First-principles data

crystal & symmetry & method & result \\
\hline
C28H20N2 & #2 & r2SCAN+rVV10 & mh* (5° from b) 2.8 m_e; effective mass of holes at 21° to the ab-plane normal 26 m_e \\
Ca1 F9 K3 Zn2 & #164 & r2SCAN meta-GGA & hole effective mass in the ab plane 3.1 m_e; hole mass parallel to the c-axis 3.8 m_e \\
Cs2UO2Br4 & P21/c & r2SCAN+rVV10 & mh* (∥ b) 4.8 m_e; effective mass of holes at 5° to the ab-plane normal 7.4 m_e; hole effective mass at 5° from the a axis 20 m_e \\
As2 Co1 O10 Te2 & #2 & r2SCAN+U & hole effective mass at 19° from the a axis 8.0 m_e; hole effective mass along a direction 13° from [1−1−1] 11 m_e; hole effective mass along a direction 14° from [01−1] 29 m_e \\